transition-state theory on r2SCAN+rVV10 run on glassy SiO2, one NH3 molecule, bottleneck geometry for a single cell: centre to nearest atom of the empty glass 2.48 Å, ring composition 9 Si and 9 O, shortest guest–glass separation H···O 2.27 Å (remark: not checked against measurements; a learned potential made the glass; may hold only below about 10^3 Pa; uncertain by an order of magnitude or more; a real film may be far more permeable) finished: common logarithm of that cell's permeation coefficient in mol/(m s Pa) for a dilute gas at 25 °C = -15.2
transition-state theory on rev-vdW-DF2 on r2SCAN+rVV10 geometries run on porous organosilicate glass (SiCOH) with two methyl groups to three Si (modelled as Si27C18O45H54), one Cl2 molecule (remark: not checked against measurements; the glass is a bond-switching model; may hold only below about 10^4 Pa; for the intact gas, which may also react with the glass; uncertain by an order of magnitude or more; a real film may be far more permeable; in some cells what the saddle joins is unconfirmed, or one of the path's saddles is unconfirmed, so the barrier may be too low, or the top is approximate, as no saddle converged, or a lower path may be missing, or the barrier is only a lower bound for its path) finished: log10 of the permeation coefficient in mol/(m·s·Pa) (low-pressure limit, 25 °C, median of 5 cells) = -10.8